Calculated properties

When Ti₂Ta₅ [I4/mmm] (-2.4% (100) biaxial strain) is calculated with DFT (PBEsol), the DOS near EF (about ±0.2 eV) is 1.632 states/eV per atom, the strain energy is 13.98 meV/atom and the mean in-plane stress σ∥ (positive = tensile) is -4.691 GPa.
When La₂Pt₅Si₂ [P4/mmm] (with the lattice vectors of Y₂Pt₅Si₂) is calculated with r2SCAN meta-GGA, the calculated band gap is 0.00 eV.
When Fe4IrAl5 [P4/mmm] (-0.8% biaxial strain in the (001) plane) is calculated with DFT (PBEsol), the strain along the (001) plane normal is 0.774 %.
We ran rVV10 on C₈H₁₀ [Pbca] and found that its calculated direct band gap is 5.425 eV.
We ran PET-MAD-S 1.6 (machine-learned potential) on BaAg₂SiO₃Se [Cmm2] (+2% (100) biaxial strain) and found that its atomic volume is 18.3 Å³/atom.
When Ti₂FeAuCo₂Al₂ [P-4m2] is calculated with DFT-LDA (remark: not the ground state; doubtful: it includes the strain energy of another functional's geometry), the E_form is -0.57 eV atom⁻¹.
We ran r2SCAN meta-GGA on AlGaNb₂O₈ [Cm] (-0.5% uniaxial strain parallel to [001]) and found that its strain energy is 0.261 meV/atom and its axial stress under uniaxial loading (tensile positive) is -1.212 GPa.
We ran PBEsol+DMFT on Fe₅PtPdNi₃ [Amm2] and found that its largest paramagnetic-state d-shell local moment at long times is 2.440 μB and its largest instantaneous d-shell moment m_inst is 2.698 μB.